bilayer of α-In2Se3 (fourfold side up) on α-In2Se3 (fourfold side down) in AbBcA AcBbA stacking, stacking listed bottom to top, anions in uppercase
functional: optB86b-vdW
remark: not checked against measurements; a layer's own planes slip at some shifts, so it may keep its form only by symmetry; sensitive to the choice of valence shells
energy relative to AbBcA BaCcB stacking: 112.10 meV per unit cell
interlayer spacing between the facing atomic planes: 3.777 Å

bilayer of α-In2Se3-type Ga2S3 (fourfold side up) on α-In2Se3-type Ga2S3 (fourfold side down) midway between AbBcA BaCcB and AbBcA CbAaC stacking, stacking listed bottom to top, anions in uppercase
functional: r2SCAN+rVV10
remark: not checked against measurements
energy relative to AbBcA BaCcB stacking: 15.05 meV per unit cell
interlayer spacing between the facing atomic planes: 3.259 Å

a bilayer of α-In2Se3-type Ga2Se3 (fourfold side up) on α-In2Se3-type Ga2Se3 (fourfold side down) in AbBcA AcBbA stacking, sites lettered from the bottom, anions in capitals
functional: optB86b-vdW
remark: not checked against measurements; sensitive to the choice of valence shells
energy relative to AbBcA BaCcB stacking: 87.00 meV per unit cell
interlayer spacing between the facing atomic planes: 3.823 Å

a bilayer of α-In2Se3-type In2S3 (fourfold side up) on α-In2Se3-type In2S3 (fourfold side down) in AbBcA AcBbA stacking, sites lettered from the bottom, anions in capitals
functional: LDA
remark: not checked against measurements; a layer's own planes slip at some shifts, so it may keep its form only by symmetry
energy relative to AbBcA BaCcB stacking: 85.74 meV per unit cell
interlayer spacing between the facing atomic planes: 3.641 Å